Calculated properties

r2SCAN run on Sn8AuCu [C222], +0.8% equibiaxial strain in (010) finished: cell volume per atom = 24.8 Å³ per atom
MS-B86bl run on TiNiScSi2 [C2/m] (remark: doubtful: it includes the strain energy of another functional's geometry) finished: formation enthalpy = -0.79 eV per atom
PBEsol+U run on AlNiTlF6 [P312], +1.2% equibiaxial strain in (0001) finished: cell volume per atom = 15.3 Å³ per atom
PBEsol run on Zn4FeSc2Ge2 [I4/mmm], AFM, alternating (001) planes finished: density of states N(E) averaged over approximately EF ± 0.4 eV = 0.477 states/eV per atom, highest spin magnetic moment among all atomic sites = 2.142 μB, E − EFM (reference started ferromagnetic) = -4.39 meV per Fe atom
vdW-DF2 run on Co2Pt [Fd-3m], ferromagnetic alignment finished: net magnetization = 1.30 Bohr magnetons per atom
r2SCAN run on Hg2PbMgTe4 [I-42m] finished: lowest q = 0 optical phonon frequency ν_opt (minus sign if imaginary) = 10.12 cm⁻¹
r2SCAN run on PtNiTi2 [Pmm2], at 2 GPa finished: a-axis lattice constant = 2.745 Å, b-axis length = 4.425 Å, unit cell dimension c = 4.722 Å, mass per unit volume = 10.12 g cm⁻³, average nearest-neighbor distance = 2.638 Å, Ti-site bond length averaged over the 12 nearest neighbours = 2.744 Å
mBEEF run on C3H3N7O3 [P-1], +1.6% biaxial strain in the (100) plane finished: calculated electronic band gap = 3.38 eV
PET-OMat-S (machine-learned potential) run on CoIr2Mn4 [R-3m] (remark: without LO-TO splitting) finished: top zone-centre optical mode = 236 cm⁻¹
rMS-RPBEl run on FeRuP4 [P2/m], +2% biaxial strain parallel to (001), zero out-of-plane strain finished: effective mass of electrons = 1.07 m_e
r2SCAN run on AlRhIrMg [F-43m], +1% equibiaxial strain in (001) finished: cell volume per atom = 14.0 Å³ per atom
MACE-MPA-0 (machine-learned potential) run on LaCaNaBr6 [P3] finished: cell volume per atom = 28.8 Å³ per atom